{"formula": "NH2/NH-terminated β-Si3N4(0001) (6.0 NH2/nm², 6.0 NH/nm²)", "case": "etch step (*N)2(*NH)TiF + HF(g) + H2O(g) → (*N)2TiF2···*NH2 + H2O(g) (HF adding across the Ti-N back bond (to *NH), with H2O as the proton's relay; Ti in place of the reacting Si atom), 1.50 nm² cell", "xc": "HSE06-D3(BJ)//r2SCAN+rVV10 with a ωB97M-V cluster correction", "remark": "not checked against measurements", "energy change on co-adsorbing the two unreacted molecules (negative means bound) [eV]": -1.39}
{"formula": "SiO2 (amorphous, OH surface density 4.1/nm²)", "case": "etch step (*O)Si(OH)3 + H2O(g) + H2O(g) → *OH + H2O(g) + Si(OH)4(g) (H2O breaking the last Si-O back bond, with a second H2O as the proton's relay; once the site has reacted with 2 H2O), at the Si that starts bonded to O at 1.62, O at 1.63, O at 1.63 and O at 1.63 Å, whose 1.63 Å bond breaks, 1.45 nm² cell", "xc": "RPBE//r2SCAN+rVV10", "remark": "not checked against measurements; one patch of a glass that a learned potential made; one site of one small amorphous model; the surface is metastable, as it has a lower form", "energy change on co-adsorbing the two unreacted molecules (negative means bound) [eV]": -0.73, "reaction energy ΔEr (free reactants → free products) [eV]": 0.09, "E(adsorbed products) − E(separated reactants) [eV]": -0.50, "total desorption energy of the two gaseous products [eV]": 0.59}